1. near-interface As dangling bond with two As-Ga back bonds in Al$_{2}$O$_{3}$/As-terminated GaAs(001), 0.7 Å into the GaAs from interface 1, the upper As-terminated (001) face of GaAs against Al2O3, total charge 0, reaction: As-H + H′2 → As-H′ + HH′: r2SCAN+rVV10 (remark: one path at one site in one model; an end point may not be fully relaxed; more than one step, with one saddle converged; not checked against measurements) energy of the transition state relative to the neutral passivated site alone and H2 in the gas 1.31 eV
2. near-interface Si dangling bond with three C neighbours in SiO$_{2}$ on the polar 4H-SiC surfaces, 0.8 Å into the 4H-SiC from interface 1, the Si face, (0001), of 4H-SiC against SiO2, total charge 0, reaction: Si-H + H′2 → Si-H′ + HH′: HSE06 (remark: one path at one site in one model; an end point may not be fully relaxed; this method missed its lab check) energy of the transition state relative to the neutral passivated site alone and H2 in the gas 2.90 eV
3. Ge•(Si₂Ge) dangling bond near the relaxed Si$_{0.5}$Ge$_{0.5}$(001)/SiO$_{2}$ boundary, 0.9 Å into the Si0.5Ge0.5 from interface 1, total charge 0, reaction: Ge-H + H′2 → Ge-H′ + HH′: HISS (remark: one path at one site in one model; HSE06 and r2SCAN have different tops; the same calculation in HSE06 missed its lab check) energy of the transition state relative to the neutral passivated site alone and H2 in the gas 3.07 eV